Calculations on La$_{2}$RuAlO$_{6}$ (No. 123) with PBEsol yield a density of 7.299 g/cm³, a mean distance to the nearest neighbour of 2.057 Å, a lattice constant a of 3.853 Å, a lattice constant c of 7.691 Å and a mean distance from the Ru site to its 6 nearest neighbours of 1.952 Å.

With MACE-MPA-0 (machine-learned potential), we obtain for BaSrTiSnO$_{6}$ (No. 216) a shear modulus (Hill average) of 93.84 GPa, a Young's modulus (Hill average) of 233.0 GPa, an elastic constant C11 of 272.6 GPa, an elastic constant C12 of 89.26 GPa and an elastic constant C44 of 95.32 GPa.

Calculations on Sr$_{2}$TiSnO$_{6}$ (No. 123) with PBEsol yield a volume of 12.6 Å³ per atom.

Calculations on aluminium niobate (No. 60) ((001)-plane biaxial strain: +1.2%) with r2SCAN yield a lowest optical phonon at the zone centre (negative if imaginary) of 87.37 cm⁻¹, a mean electronic relative permittivity of 5.029 and a long-wavelength refractive index (mean over directions) of 2.242.